The reaction O-H* + TiI4 → O-TiI3* + HI at a full inhibitor layer of (dimethylamino)trimethylsilane (bound by SiMe3(NMe2) + H* → SiC3H9* + C2H7N; 2.8 per nm²), less one molecule per cell, on OH-terminated amorphous SiO₂ (4.1 OH nm⁻²) (1.45 nm² surface unit cell) was studied in rev-vdW-DF2//r2SCAN+rVV10 (remark: not checked against measurements; one patch of a glass that a learned potential made; the slab has a lower form), where its transition-state energy relative to the separated reactants equals 0.49 eV, its transition-state energy relative to the adsorbed state equals 1.00 eV, its change in transition-state energy due to the inhibitor (inhibited − uninhibited, most favorable site on each) equals 0.77 eV, its E(adsorbed products) − E(separated reactants) equals 0.17 eV and its reaction energy from the separated reactants to the separated products equals 0.25 eV.
The reaction [C4H3S]* + Mo(CO)6 → [C4H3S]Mo(CO)5* + CO at a full inhibitor layer of thiophene (bound by thiophene → C4H3S* + ½ H2; 3.9 per nm²) on clean TiN(100) (in-plane cell area 1.78 nm², pressure of the gas 10 Pa) was studied in transition-state theory on optB88-vdW//r2SCAN+rVV10 (remark: not checked against measurements; other bonds change too; with estimated vibrations), where its log10 of the reverse rate constant in s⁻¹ at 250 °C equals 12.9.
Within r2SCAN+rVV10, the reaction MoOCl4 → MoOCl3* + Cl* at a full inhibitor layer of butanethiol (bound by BuSH → C4H9S* + ½ H2; 6.1 per nm²), less one molecule per cell, on bare W(110) (1.48 nm² cell) (remark: not checked against measurements; other bonds change too; the inhibitors move aside, over an unknown barrier; the reference layer relaxed to a lower form) is found to have an E(adsorbed products) − E(separated reactants) of -4.60 eV.
The reaction O-H* + Hf(NMe2)4 → O-Hf(NMe2)3* + HNMe2 (Hf(NMe2)4 = tetrakis(dimethylamido)hafnium) at a full inhibitor layer of phenylphosphonic acid (bound by PhPO3H2 + OH* → PC6H5O3* + H* + H2O; 3.3 per nm²) on OH-terminated amorphous HfO₂ (6.7 OH nm⁻²) (1.19 nm² surface unit cell) was studied in optB88-vdW//r2SCAN+rVV10 (remark: not checked against measurements; a lower path may exist; one patch of a glass that a learned potential made), where its transition-state energy relative to the separated reactants equals 1.35 eV, its transition-state energy relative to the adsorbed state equals 2.64 eV and its change in transition-state energy due to the inhibitor (inhibited − uninhibited, most favorable site on each) equals 3.37 eV.
The reaction O-H* + MoO2Cl2 → O-MoO2Cl* + HCl at a full inhibitor layer of octylphosphonic acid (bound by OctPO3H2 → OctPO3H2*; 4.5 per nm²) on OH-terminated amorphous Al₂O₃ (7.2 OH nm⁻²) (1.11 nm² surface unit cell) was studied in rev-vdW-DF2//r2SCAN+rVV10 (remark: not checked against measurements; one patch of a glass that a learned potential made; the reference layer relaxed to a lower form; the slab has a lower form), where its reaction energy from the separated reactants to the separated products equals 2.29 eV.
Within optB88-vdW//r2SCAN+rVV10, the reaction Mo(CO)6 → Mo(CO)5* + CO at a full inhibitor layer of octylphosphonic acid (bound by OctPO3H2 + NH2* → PC8H18O3* + NH3; 4.3 per nm²) on a-Si₃N₄ slab terminated by NH₂ (4.3 nm⁻²) and NH (4.3 nm⁻²) (1.16 nm² surface unit cell) (remark: not checked against measurements; from a constrained structure, not a true saddle; its edge-sharing tetrahedra may be unusually reactive; one patch of a glass that a learned potential made; other bonds change too; the slab has a lower form) is found to have a transition-state energy relative to the separated reactants of 8.27 eV, a transition-state energy relative to the adsorbed state of 8.90 eV and a change in transition-state energy due to the inhibitor (inhibited − uninhibited, most favorable site on each) of 7.84 eV.
Within optB88-vdW//r2SCAN+rVV10, H2 adsorbed on a full inhibitor layer of trimethoxy(propyl)silane (bound by Si(nPr)(OMe)3 → SiC5H13O2* + CH2O* + ½ H2; 2.0 per nm²) on clean Mo(110) (1.54 nm² surface unit cell) (remark: r2SCAN+rVV10 missed its lab check on layers' densities and losses) is found to have a non-dissociative adsorption energy (negative if bound) of -0.07 eV.
The reaction Mo(C6H6)2 → Mo(C6H6)* + C6H6 on OH-terminated amorphous TiO₂ (4.1 OH nm⁻²) (1.46 nm² surface unit cell) was studied in rev-vdW-DF2//r2SCAN+rVV10 (remark: not checked against measurements; its electronic state is in doubt; one patch of a glass that a learned potential made), where its gaseous product desorption energy equals 0.49 eV.
Tetrakis(ethylmethylamido)hafnium adsorbed on NH₂/H-terminated Si(100)-(2×1) (one of each per dimer, all NH₂ on the same side of the dimer row) (1.18 nm² surface unit cell) was studied in transition-state theory on HSE06-D3(BJ)//r2SCAN+rVV10 (remark: not checked against measurements; crowded by its periodic images), where its kB T² d ln k_des/dT for molecular desorption at 250 °C equals 0.94 eV, its lg(k_des/s⁻¹), molecular desorption, T = 150 °C equals 10.0 and its lg(k_des/s⁻¹), molecular desorption, T = 250 °C equals 12.1.
The reaction [C6H3N3]H* + RuO4 → [C6H3N3]ORuO2(OH)* at a full inhibitor layer of benzotriazole (bound by benzotriazole → C6H4N3* + ½ H2; 4.7 per nm²) on bare Cu(111) (1.48 nm² cell, gas at 10 Pa) was studied in transition-state theory on r2SCAN+rVV10 (remark: not checked against measurements; from a constrained structure, not a true saddle; the adsorbed precursor is ionized, so this holds only at about one per cell; with estimated vibrations), where its log₁₀ of the Arrhenius prefactor for the surface reaction starting from the adsorbed state, in s⁻¹, at 250 °C equals 11.6.
The reaction [C4H9S]* + HfCl4 → Cl* + [C4H9S]HfCl3 at a full inhibitor layer of butanethiol (bound by BuSH → C4H9S* + H*; 3.6 per nm²) on pristine Si–Co–Si trilayer-terminated CoSi₂(111) (1.10 nm² surface unit cell) was studied in rev-vdW-DF2//r2SCAN+rVV10 (remark: not checked against measurements), where its reaction energy from the separated reactants to the separated products equals 0.77 eV.
Within transition-state theory on rev-vdW-DF2//r2SCAN+rVV10, the reaction O-H* + MoO2Cl2 → O-MoO2Cl* + HCl at a full inhibitor layer of pyridine (bound by pyridine → C5H4N* + H*; 2.0 per nm²) on amorphous MoO3 with 4.1 OH per nm² (a model of molybdenum's native oxide) (1.46 nm² cell, gas at 10 Pa) (remark: not checked against measurements; a structure isn't fully relaxed; from a constrained structure, not a true saddle; its electronic state is in doubt; one patch of a glass that a learned potential made; with estimated vibrations) is found to have a log10(r_net / s⁻¹) per site at 250 °C, competing reactions neglected of 4.2, a log10(r_net / s⁻¹) per site at 400 °C, competing reactions neglected of 4.1 and a log10(r_net / s⁻¹) per site at 550 °C, competing reactions neglected of 4.0.